Calculations on HF-induced Si–Si bond scission in the silicon model cluster SiH2(SiH3)–SiH3 in the aqueous phase (4 additional explicit H₂O, etchant at 1 mol L⁻¹, alternative pathway (associative) rather than the lowest found) with ωB97M-V/C-PCM//B3LYP-D4 (remark: this method missed its lab check) yield an overall free-energy barrier ΔG‡ (25 °C, largest climb from the reactants or any earlier minimum) of 116.1 kJ mol⁻¹. Calculations on the etch step (*N)2(*NH)SiH + HF(g) + HF(g) → (*N)2(*NH)SiF + HF(g) + H2(g) (HF replacing H, with a second HF as the proton's relay) on β-Si3N4 (0001) slab, Si-H coverage 6.0 nm⁻² and NH coverage 6.0 nm⁻² (in-plane cell area of 1.50 nm²) with rev-vdW-DF2//r2SCAN+rVV10 (remark: r2SCAN+rVV10 missed its lab check on barriers) yield an activation energy Ea with respect to the adsorbed reactant state of 1.58 eV, an E(TS) − E(separated reactants) of 0.59 eV and a reverse barrier height measured from the adsorbed product state of 2.50 eV. Calculations on a surface Mo atom (bonded to 10 Mo, and to N of the adsorbate; 0.1 Å above the adsorbate-free surface's top heavy atom) beside intact adsorbed SiH2(NMe2)2 on clean Mo(110) (at a coverage of 0.89/nm²) with RPBE ΔSCF on r2SCAN+rVV10 geometries (remark: its lab check passed, but had no case like this) yield a Mo 3d5/2 binding energy (referenced to the Fermi level, calibrated to one measured line) of 227.82 eV and an EB(Mo 3d5/2) − EB(substrate Mo 3d5/2) of -0.07 eV. Calculations on F on O's site next to Ti on Ga's site in beta-Ga2O3 (C2/m) (charge +1, spin 1/2, on the O site with 3 Ga at a mean 1.91 Å and the Ga site with 6 O at a mean 2.00 Å, about C1 symmetry, nucleus: Ga with 4 O at 1.83 to 1.86 Å, 3.34 Å from the atom with the most spin) with hybrid DFT (HSE06) yield an atomic spin population (Voronoi partitioning) of 0.003 electrons, a Ns↑ − Ns↓ in the atom's PAW sphere of 0.002 electrons and a PAW-sphere p spin population of the atom of 0.002 electrons. Calculations on the gas-phase insertion Pt(CH3)2(CO)2 + SiCl2 → Pt(SiCl2CH3)(CH3)(CO)2 with transition-state theory with Eckart tunneling on r2SCAN-D4//ωB97X-D3(BJ) (remark: the same calculation in ωB97M-V missed its lab check on rates; overstated, as the saddle lies below the reactants; may be far slower at low pressure) yield a log10(k∞/cm³ molecule⁻¹ s⁻¹) at 100 °C of -11.2, a log10(k∞/cm³ molecule⁻¹ s⁻¹) at 200 °C of -12.1, a log10(k∞/cm³ molecule⁻¹ s⁻¹) at 300 °C of -12.7 and a log10(k∞/cm³ molecule⁻¹ s⁻¹) at 400 °C of -13.1. Calculations on the aqueous conversion of [MoO2(C4H4O5)(OH)(H2O)]⁻ (distorted octahedral, singlet, ligand bound by 1 alcohol O and 1 carboxyl O, protonated at carboxyl O) to [MoO2(C4H4O5)(OH)]⁻ (octahedral, singlet, ligand bound by 1 alcohol O and 2 carboxyl O, protonated at carboxyl O) (balanced by liquid water; ligand, in any protonation state: L-malate) with PBE0-D3(BJ)/SMD//B3LYP-D4 with no outer waters (remark: not checked against measurements) yield a Gibbs energy change under standard-state conditions at 25 °C of -9.1 kJ mol⁻¹. Calculations on a C atom (bonded to 2 H, O and C) of intact adsorbed EtOH on hydroxylated anatase TiO2(001), with 4.7 terminal OH per nm² (coverage 0.78 per nm²) with r2SCAN+rVV10 (remark: the real surface's full reconstruction is left out) yield a bond length d(C-H) of 1.09 Å, a bond length d(C-O) of 1.45 Å, a C–C bond length of 1.51 Å and a height h above the top non-H atom of the adsorbate-free slab of 1.6 Å. With hybrid DFT (HSE06), we obtain for Zn on Si's site next to interstitial Co in diamond cubic Si (Fd-3m) (charge 0, spin 1/2, about Cs symmetry, nucleus: Si with 4 Si at 2.36 to 2.39 Å and 1 Co at 2.84 Å, 2.84 Å from the atom with the most spin) (remark: the ground state is unsure; may be spin-contaminated) an atomic spin population (Voronoi partitioning) of -0.004 electrons, a Ns↑ − Ns↓ in the atom's PAW sphere of 0.002 electrons, a PAW-sphere p spin population of the atom of -0.004 electrons and a d-orbital spin population in the atom's PAW sphere of 0.002 electrons. With HSE06 on r2SCAN geometries, we obtain for a Zn atom (bonded to 4 O at 1.93 to 2.01 Å) in amorphous In-Zn mixed oxide with a molar In-to-Zn ratio of 1:2 (quenched sample no. 5, free of defects) (remark: such values missed their lab check; a learned potential made the glass) a C_Q(⁶⁷Zn) of -9.2 MHz. With RPBE//rev-vdW-DF2, we obtain for the reaction Ni(tmeda)Cl2* → NiCl2* + tmeda* on Al/Ni-terminated NiAl(110) precovered with 11.0 H per nm² (1.64 nm² cell, tmeda: tetramethylethylenediamine) (remark: the clean surface's value is doubtful; only an estimate, as no saddle converged; may be bound too weakly, as this method favours another spin; it binds differently on the clean surface) a transition-state energy relative to that on the clean surface, both referenced to the gas phase of 0.00 eV. With rev-vdW-DF2, we obtain for the reaction Rh(EtCp)(cod)* → Rh(cod)* + (EtCp)* on Rh(111) precovered with 10.2 H per nm² (1.57 nm² cell, cod: 1,5-cyclooctadiene) (remark: this method missed its lab check on clean surfaces' barriers; the path may rise further; only an estimate, as no saddle converged) an intrinsic activation energy of the surface step, from the adsorbed reactant of 0.43 eV. With r2SCAN on HSE06 geometries, we obtain for the N_O–Cu_Zn complex in wurtzite zinc oxide (P6_3mc) (charge -1, spin 1/2, about C3v symmetry, nucleus: Cu with 1 N at 1.87 Å and 3 O at 2.04 Å, part of the defect and with the most spin) (remark: transition-metal guests' couplings missed their lab check; the orbital term is left out, and may be large) an anisotropic part (A∥ − A_iso)/2 of the ⁶³Cu hyperfine interaction of 242 MHz. With PBEsol on r2SCAN geometries, we obtain for vacancy-mediated Cr diffusion in rhodium aluminide (Pm-3m) (substituting for Rh, as a complex with a vacant Rh site) (remark: not checked against measurements) a vacancy–solute binding energy, positive for attraction of 0.09 eV. Calculations on C diffusion along the [1-210] symmetric tilt boundary with a (10-13) boundary plane in hcp Ru with DFT-PBEsol (remark: the same calculation in r2SCAN missed its lab check) yield a Q = E_f + Em along [1-210] (E_f = 0 if no defect must form) of 1.82 eV, a Q = E_f + Em along [30-3-2] (E_f = 0 if no defect must form) of 2.79 eV, a minimum activation energy over directions, referenced to bulk diffusion of 0.24 eV and a segregation-corrected activation energy difference, Qgb + E_seg − Q_bulk (easiest direction) of -1.19 eV. Calculations on a Ca_Bi center in rhombohedral bismuth(III) selenide with r2SCAN+rVV10 yield a Bader charge of the Ca atom in charge state -1 of 1.47 e. Calculations on an O atom (bonded to 2 In and 1 Zn; 3.17 Å from the defect) at an O vacancy holding one H (charge +1; as H on metal; the missing O was bonded to 1 Ga and 2 Zn; nearest metals Ga at 1.9 Å, Zn at 1.9 Å, Zn at 2.5 Å, Ga at 3.3 Å and Zn at 3.4 Å) in amorphous indium gallium zinc oxide with an atomic ratio of In:Ga:Zn = 1:1:2 with HSE06 on r2SCAN geometries (remark: such values missed their lab check; a learned potential made the glass) yield a ¹⁷O C_Q of 5.64 MHz. Calculations on the reaction CHCHO* → HCO* + CH* on Ir(100) with harmonic transition-state theory on r2SCAN+rVV10//rev-vdW-DF2 (remark: the same calculation in rev-vdW-DF2 missed its lab check on barriers) yield a log10 of the forward rate constant in s⁻¹ at 200 °C of 1.9, a log10 of the forward rate constant in s⁻¹ at 300 °C of 3.9, a log10 of the forward rate constant in s⁻¹ at 400 °C of 5.3 and a log10 kb (s⁻¹ per site, unit coverages) at 300 °C of -2.7. Calculations on the gas-phase formation of Ta(CH3O)4F and HF from Ta(CH3O)3F2 and CH3OH by protonolysis with PW6B95-D3(BJ)//ωB97X-D3(BJ) (remark: the same calculation in ωB97M-V missed its lab check on activation energies; the saddle lies below the separated products; a lower saddle may exist) yield an enthalpy of the singlet transition state relative to the separated reactants at 298 K of 7.9 kJ mol⁻¹. Calculations on Hf on Al's site next to Zn on Al's site in alpha-Al2O3 (R-3c) (charge -1, spin 1/2, about C1 symmetry, nucleus: O with 3 Al at 1.82 to 1.94 Å and 1 Hf at 2.08 Å, 2.08 Å from the atom with the most spin) with DD-PBE0 on HSE06 geometries yield a ¹⁷O isotropic hyperfine coupling constant of 2.54 MHz, an electron–nuclear dipolar coupling constant T for ¹⁷O (A∥ = A_iso + 2T) of -5.49 MHz, an eQV_zz/h at the ¹⁷O nucleus of -2.64 MHz and an atomic spin population (Voronoi partitioning) of 0.069 electrons. With DFT (r2SCAN), we obtain for a SH-treated Ga dangling bond (N3 back-bonded) near the SiO2/GaN interface on the polar faces (d = 0.6 Å into GaN, interface 1: Ga-polar GaN(0001)/SiO2) (remark: one site in one model; a metastable level in HSE06; a lower structure may be missing; the passivant also bonds to other atoms; a nearby site is lower; a lower state of another sort isn't counted; its depth differs with its charge; the same calculation in HSE06 missed its lab check) a (+2/+1) charge transition level above the VBM of GaN of 0.27 eV. With RPBE on r2SCAN geometries, we obtain for a Cd_Si center in trinickel silicide (Pm-3m) (remark: not checked against measurements) a dissolution energy of Cd with elemental bulk Cd and Si as reference states of 2.61 eV. With ωB97M-V//ωB97X-D3(BJ), we obtain for gaseous AsMe(OtBu) (name: (tert-butoxo)(methyl)arsenic) (remark: not checked against measurements) an EA_ad of 0.75 eV. Calculations on an O atom (bonded to 1 In and 2 Ga; 3.06 Å from the defect) at interstitial H (charge -1; as H on metal; nearest metals Ga at 1.5 Å, Ga at 2.6 Å, Ga at 2.8 Å, Ga at 3.4 Å and Zn at 3.4 Å) in amorphous indium gallium zinc oxide with an atomic ratio of In:Ga:Zn = 1:2:1 with LAK on r2SCAN geometries (remark: such values missed their lab check; a learned potential made the glass; usually not the lowest form at this charge; includes a lasting rearrangement of the glass) yield a ¹⁷O C_Q of 4.70 MHz. Calculations on a Zr atom (bonded to 6 O at 1.97 to 2.48 Å; 2.2 Å from the defect's centre; 1.5 Å into the orthorhombic Hf0.5Zr0.5O2 from the interface) at an O vacancy with added 2 H (charge +4; 0.7 Å into the amorphous SiO2 from the interface) in a stack of orthorhombic Hf0.5Zr0.5O2(100)/amorphous SiO2 stack with r2SCAN ΔSCF on HSE06 geometries (remark: atoms' shifts narrowly missed their lab check; one small model of the interface; the alloy is an ordered stand-in; the passivant doesn't stay bonded at the defect; a final state kept from drawing electrons into an empty level) yield a Zr 3d core-level shift vs. the average line in pristine orthorhombic Hf0.5Zr0.5O2 of 1.50 eV. With hybrid DFT (HSE06), we obtain for Al on Mg's site next to a vacancy of Mg in MgO (Fm-3m) (charge 0, spin 1/2, about Cs symmetry, nucleus: Mg with 6 O at 2.00 to 2.22 Å, 2.22 Å from the atom with the most spin) (remark: HSE06, which gave the structure, may spread the hole too far; its structure isn't quite that of the measured centre) a ²⁵Mg quadrupolar coupling constant CQ of 5.66 MHz, an asymmetry of the EFG tensor of 0.07, an atomic spin population (Voronoi partitioning) of 0.008 electrons, a Ns↑ − Ns↓ in the atom's PAW sphere of -0.002 electrons, a PAW-sphere p spin population of the atom of 0.001 electrons and a d-orbital spin population in the atom's PAW sphere of 0.003 electrons. With ωB97M-V//r2SCAN+rVV10, we obtain for the reaction N-AlEt2* + NH2 → N-AlEt(NH2)* + Et (ligand's substitution by a radical; following N-H* + AlEt3 → N-AlEt2* + C2H6; the grafted Al is bonded to one N and one NH2 of the surface) on AlN (10-10) surface, NH2:Al = 1:1 and H:N = 1:1 in the top layer, NH2 on Al and H on N (surface supercell of 0.93 nm²) (remark: not checked against measurements) a reaction energy ΔE, separated reactants → separated products of -1.51 eV. With HSE06 on r2SCAN geometries, we obtain for AlSb (F-43m) with Ge on 3.12% of the Sb sites (5.4×10²⁰ cm⁻³) (periodic array of neutral dopants, at the undoped r2SCAN+rVV10 lattice, no spin-orbit coupling) (remark: not checked against measurements) a shift of the valence band maximum on doping, referenced to the host atomic cores of 0.092 eV, a fraction of spectral weight preserved at the valence band edge of 99 %, a Ge share of the VB edge of 3.3 %, a host-core-aligned shift of the conduction band minimum (CBM) with doping of 0.044 eV, a spectral weight retained by the conduction band edge of 100 % and a Ge character of the CBM of 0.7 %. With PBEsol on r2SCAN geometries, we obtain for Ta on Ru's site in amorphous Ru72B28 (mean over sites) (remark: not checked against measurements; a learned potential made the glass) a ΔE_sub, reference: bulk Ta, bulk Ru of -0.96 eV. Calculations on La on Os's site in Os (P63/mmc) with RPBE on r2SCAN geometries (remark: not checked against measurements; may not be converged with the cell's size) yield a solution energy of La relative to bulk La of 4.56 eV. Calculations on a gain peak (mostly the O-H stretch of weakly hydrogen-bonded OH bonded to Si) in the infrared difference spectrum (after less before, reacting groups only, field normal to the surface, 20 cm-1 line width) of the step O-HfCl3* + MeNH2 → O-HfCl2(NHMe)* + HCl (earlier: HfCl4 binds at O-H and loses Cl as HCl) on α-cristobalite SiO2(101) with a single-silanol density of 4.9 nm⁻² (simulation cell of 1.6 nm²) with r2SCAN+rVV10 (remark: such values missed their lab check in r2SCAN+rVV10; the product may have lower forms) yield a wave number (harmonic) of 3796 cm-1. Calculations on the reaction AlCH3(g) + H* → AlH(CH3)* (insertion in a surface bond) at a surface Si atom on H-covered 3C-SiC(001)-2×1 (1.52 nm² cell) with HSE06-D3(BJ)//r2SCAN+rVV10 (remark: not checked against measurements) yield an energy barrier measured from the adsorbed state of 0.86 eV, an apparent activation energy (TS relative to the separated reactants) of 0.16 eV and a reverse reaction barrier of 2.04 eV. With DFT (r2SCAN), we obtain for an O atom (bonded to 1 In and 3 Zn; 3.49 Å from the defect) at an O vacancy holding one H (charge -1; as H on metal; the missing O was bonded to 1 In and 2 Zn; nearest metals Zn at 1.7 Å, In at 1.9 Å, Zn at 2.0 Å, Zn at 3.1 Å and Zn at 3.4 Å) in amorphous In-Zn mixed oxide with a molar In-to-Zn ratio of 1:1 (remark: such values missed their lab check; a learned potential made the glass; it may ionize in a larger cell; metals trap two of the electrons, and in HSE06 such forms are almost never as stable as charge +1) a ¹⁷O C_Q of 3.23 MHz and an asymmetry ηQ of the quadrupole coupling tensor of 0.49.